Calculated properties

Crystal; Symmetry; Case; Functional; Remark; Result
Ba8CuGa2 intermetallic; C2/m, no. 12; -; PBEsol; -; theoretical electronic band gap 0.00 eV
CuPS; Pnma; (010) surface, 7.1 Å film; r2SCAN+rVV10; -; surface energy 0.71 J/m2
Au5Sn intermetallic; R32, no. 155; vanadium on the Au site (next to 9 Au and 3 Sn), 1-in-20 replacement; PBEsol; -; "a-axis lattice constant 5.084 Å; c 14.30 Å; mean dopant–neighbour distance over the 12 closest atoms 2.894 Å; volume change per atom -0.528 %"
scandium bismuth sulfide (Sc5Bi3S); P6_3/mcm, no. 193; -; rMS-RPBEl; -; enthalpy of formation -0.97 eV atom⁻¹
Zn4In4Ga3Ge; P1; -; r2SCAN; doubtful: the reference from which the result counts may be unsound; ΔE_mix vs. C2/m ZnInGa and C2/m ZnInGe -0.764 meV atom⁻¹
ScRuSi; P-62m; Bi substituting for Si (9-fold site), 1 in 9; r2SCAN+SOC; doubtful: it includes the strain energy of another functional's geometry; ΔE_sub 1.92 eV
CaCu2S4Si; I-42m, no. 121; Vac_Ca×, simulation box of 32 atoms; PBEsol; doubtful; "total spin moment ms of the cell 0.173 μ_B; max. atomic spin moment ms 0.010 μ_B"
Ti6RhCu; I4/mmm; (100) surface, 4.3 Å film; r2SCAN; -; average DOS within approximately ±0.2 eV of the Fermi level 1.251 states/eV per atom
FeRhPd intermetallic; P4/nmm, no. 129; -; LDA; -; "average DOS within approximately ±0.2 eV of the Fermi level 1.100 states/eV per atom; spin polarisation in the vicinity of the Fermi level 2.30 %; max. atomic spin moment ms 2.741 μ_B"
calcium hafnium nitride (CaHfN2); R-3m, no. 166; (11-20)-oriented surface, slab thickness = 11.4 Å; HSE06; -; theoretical direct band gap 1.628 eV
gallium telluride (Ga2Te5); C2/m, no. 12; -; rVV10; -; bulk elastic modulus 23 GPa
cadmium nickel fluoride (CdNiF4); Cmmm, no. 65; -; r2SCAN; -; electron effective mass 0.49 m_e